Calculated properties

splitting of surface-bound PO into adsorbed oxygen and phosphorus atoms on Si-terminated NiSi₂(111)
functional: harmonic transition-state theory on RPBE//rev-vdW-DF2
log10 of the forward rate constant in s⁻¹ (200 °C): 5.7
log10 of the forward rate constant in s⁻¹ (300 °C): 7.1
log10 of the forward rate constant in s⁻¹ (400 °C): 8.0
log10 of the backward rate constant in s⁻¹ (300 °C, per site at unit coverages): 6.3

Σ7 (321)[-111] symmetric tilt grain boundary in rock-salt TiC
functional: r²SCAN
shortest C-C distance: 1.38 Å
shortest C-Ti distance: 1.97 Å
shortest Ti-Ti distance: 2.70 Å

amorphous phase of In-Ga-Zn-O with 1:3:6 cation stoichiometry, In atom (bonded to 6 O; 2.55 Å from the defect) at an O vacancy holding one H (charge -1; as H on metal; the missing O was bonded to 2 In, 1 Ga and 1 Zn; nearest metals In at 2.0 Å, Zn at 2.0 Å, Ga at 2.5 Å, In at 2.6 Å and Zn at 3.1 Å)
functional: HSE06 on r2SCAN geometries
remark: such values missed their lab check, which had only other elements; a learned potential made the glass; the structure isn't a minimum in HSE06; metals trap two of the electrons, and in HSE06 such forms are almost never as stable as charge +1; includes a lasting rearrangement of the glass
quadrupole coupling C_Q of ¹¹⁵In: 197 MHz

gaseous Cu(PH3), name: (phosphine)copper
functional: ωB97X-D3(BJ)
Hirshfeld charge on the Cu atom: -0.13 e
Hirshfeld charge on the phosphine ligand: 0.13 e
Hirshfeld spin population on the Cu atom: 0.88
Hirshfeld spin population on the phosphine ligand: 0.12

amorphous In-Ga-Zn oxide (In:Ga:Zn = 3:1:1), O atom (of a hydroxyl; neighbours In at 2.13 Å (which has 6 O), In at 2.35 Å (6 O), In at 2.63 Å (6 O); H at 0.991 Å; 0.99 Å from the defect) at an O vacancy holding two H (charge +2; as one H on metal and a hydroxyl; the missing O was bonded to 3 In; nearest metals In at 1.8 Å, In at 2.5 Å, In at 2.7 Å, Zn at 3.3 Å and In at 3.5 Å)
functional: HSE06 on r2SCAN geometries
remark: such values missed their lab check; a learned potential made the glass; the sign means little, as η is near 1
quadrupole coupling C_Q of ¹⁷O: 4.83 MHz
field-gradient asymmetry η: 0.93

atomic Cl adsorbate/Ru(0001) system
functional: optB88-vdW//rev-vdW-DF2
remark: the same calculation in rev-vdW-DF2 missed its lab check
adsorption energy (negative if bound): -3.94 eV
formation energy (against HCl(g) and H2(g)): -1.73 eV

cobalt at a Σ7 (321)[1̄11] symmetrical tilt grain boundary in body-centered cubic tungsten, substituting for W, 1.06 solute atoms per nm²
functional: r²SCAN
remark: the functionals differ on the solute's moment
magnetic moment of the Co solute: 1.40 μB

monoclinic Ga₂O₃, vacancy on the O sublattice adjacent to a F-on-O substitution, in its lowest form at each charge
functional: HSE
remark: the pair may not be bound; not checked against measurements
lowest principal value of the elastic dipole (positive if it expands the crystal) (charge +3, Fermi level at the valence band top): 1.1 eV
middle principal value of the elastic dipole (positive if it expands the crystal) (charge +3, Fermi level at the valence band top): 6.3 eV
highest principal value of the elastic dipole (positive if it expands the crystal) (charge +3, Fermi level at the valence band top): 11.8 eV

HfO₂ (polar orthorhombic, No. 29) doped with In and Nb on 12.5% and 12.5% of the cation sites respectively, stress-free, one quasi-random Hf24In4Nb4O64 cell, single domain, axis 1 the long one and 3 along the polarization as counted from fluorite
functional: HSE
remark: not checked against measurements
elastic constant C44: 90 GPa
elastic constant C55: 72 GPa
elastic constant C66: 116 GPa

dehydrated amorphous SiO₂ with strained, exposed Si sites and 1.4 free OH/nm², intact adsorbed Hf(OMe)4, coverage 0.69 per nm²
functional: r2SCAN on r2SCAN+rVV10 geometries
remark: one small patch, and a learned potential made the glass; the surface is metastable, as it has a lower form; at best metastable, as a reacted form is lower
shift of the vacuum level by the adsorbate (relative to the adsorbate-free surface): -1.27 eV

IrCl(OH)⁻ formation by electron attachment to gas-phase IrCl₂(OH) with loss of a neutral chlorine atom
functional: B2GP-PLYP-D3(BJ)//ωB97X-D3(BJ)
remark: not checked against measurements; a ground state's spin is unsure
thermochemical threshold energy at 0 K: 0.27 eV

zincblende ZnSe (F4̄3m), Sn-on-Zn substitution
functional: r²SCAN
unpaired electrons (charge +2): 0.0
unpaired electrons (charge +1): 1
unpaired electrons (charge 0): 0.0
local moment on the Sn atom (charge +1, in its PAW sphere): 0.18 μB

the aqueous reaction H3PO4 + Ti(OH)3(OTiF(OH)2) → TiF(OH)2(OP(O)(OH)2) + Ti(OH)4, undissociated molecules at 1 mol/L in pure water, no explicit solvent
functional: ωB97M-V/C-PCM//B3LYP-D4
remark: checked against only a few measurements
Gibbs energy of reaction at 25 °C: 7.8 kJ/mol

4H-SiC(0001) with H on all other sites, reaction H(g) + F* → HF(g) (abstraction by a radical) at a surface Si atom, a neighbouring Si bears H, 0.98 nm² cell
functional: transition-state theory on r2SCAN+rVV10
remark: this method missed its lab check on barriers
log10 of the rate of crossing the barrier in s⁻¹ (from the gas at 1 Torr, per free site, 1100 °C): 0.6
log10 of the rate of crossing the barrier in s⁻¹ (from the gas at 1 Torr, per free site, 1350 °C): 1.4
log10 of the rate of crossing the barrier in s⁻¹ (from the gas at 1 Torr, per free site, 1600 °C): 2.1

gas-phase reaction GaH2(NEtMe) → GaH2(NHMe) + C2H4
functional: CCSD(T)//PBE0-D3(BJ)
remark: not checked against measurements
reaction enthalpy at 298 K: 76.0 kJ/mol

atomically adsorbed hydrogen on O-covered RuAl(100) (Al-terminated, initial O coverage 20.5 per nm²), 1.07 nm² cell
functional: rev-vdW-DF2
remark: the surface itself rearranges; an adsorbed state may be short-lived; the layer has a lower arrangement that the search missed; may include a further rebuilding of the surface
net Bader charge on the adsorbate: -0.38 e
work function change on adsorption: 0.00 eV
highest harmonic wavenumber of the adsorbate: 1322 cm-1

pseudomorphic Cu/Al(100)
functional: r2SCAN+rVV10
remark: this method missed its lab check on wetting
energy per atom to add monolayer 1 from the unstrained bulk metal (negative if it wets): 0.10 eV
energy per atom to add monolayer 2 from the unstrained bulk metal: 0.17 eV
energy per atom to add monolayer 3 from the unstrained bulk metal: 0.02 eV
change in surface energy from the first monolayer, against the bulk metal: 0.21 J/m²
binding energy per atom of the first monolayer against free atoms (positive if bound): 4.03 eV
energy per atom to bury the first monolayer under the substrate's top layer: -0.36 eV

gas-phase reaction Al(CH3CH(CH2)CH3)2(CH2CHCH2) → Al(CH3CH(CH2)CH3)(CH2CHCH2)(CH3) + CH3CHCH2
functional: rev-vdW-DF2//PBE0-D3(BJ)
remark: the same calculation in ωB97M-V missed its lab check on main-group barriers; a bond opens before this saddle, over an unknown barrier
activation enthalpy at 298 K (one step): 133.1 kJ/mol

fcc Cu(111) / 3 atomic planes of Ta-terminated rock-salt TaN(111) / hcp Ru(0001) junction, listed from the bottom up, matched at 13:9:12 surface cells, strained by up to 1.4%, each crystal's close-packed rows turned from the last one's by 14° then 30°
functional: r2SCAN + Landauer transport
remark: this method missed its lab check on sharp joins of pure metals; an idealized interface
specific resistance: 1.21 fΩ m²
mean electron reflection probability (incident from the lower Cu): 53.8 %
mean electron reflection probability (incident from the upper Ru): 70.3 %
Landauer conductance per area: 0.5134 ×10¹⁵ S/m²

Ti(NH)F₂ adsorbed on the N/Ti termination of TiN(100)
functional: rev-vdW-DF2
net Bader charge on the adsorbate: -0.41 e
work function change on adsorption (one adsorbate per 1.07 nm²): 0.62 eV
highest harmonic wavenumber of the adsorbate: 3436 cm-1

Si-I, Zn on a lattice site adjacent to Sb on a lattice site, charge -1, atom: Sb with 3 Si at 2.54 to 2.55 Å and 1 Zn at 2.57 Å, part of the defect
functional: HSE06 ΔSCF on r2SCAN geometries
remark: such values missed their lab check, which had only other elements; one k-point can split like atoms by about 0.3 eV
core-level Sb 3d binding-energy shift (relative to Sb on Si's site at charge +1): -1.18 eV

clean alpha-phase Al₂O₃(0001) substrate after SiI₄ adsorption, coverage 0.73 per nm², intact
functional: r2SCAN+rVV10
remark: at best metastable, as a reacted form is lower in r2SCAN+rVV10
deformation energy of the surface: 0.14 eV
deformation energy of the adsorbate: 0.05 eV
interaction energy of the deformed adsorbate and surface: -1.25 eV
nonlocal dispersion term of the adsorption energy: -0.51 eV
zero-point energy change on adsorption: 0.01 eV
highest harmonic wavenumber of the adsorbate: 400 cm-1

amorphous phase of In-Ga-Zn-O with 2:1:2 cation stoichiometry, O atom (bonded to 2 In and 1 Zn; 2.90 Å from the defect) at an O vacancy holding two H (charge 0; as two H on metals; the missing O was bonded to 3 In and 1 Ga; nearest metals Ga at 1.9 Å, In at 2.3 Å, In at 2.6 Å, In at 2.6 Å and Ga at 3.3 Å)
functional: LAK on r2SCAN geometries
remark: such values missed their lab check; a learned potential made the glass
quadrupole coupling C_Q of ¹⁷O: 3.58 MHz

clean Ge(001)-2×1, band of the antisymmetric Si-H stretch of SiH2 bonded to Ge and Si (one mode per cell) at the reacting site after the step Si2H6(g) → Si2H5* + H* (at neighbouring atoms of two dimers in one row (bare Ge and bare Ge)), 2.6 nm² cell
functional: GGA-PBEsol
remark: the product may have lower forms
mean length of the stretching bonds: 1.501 Å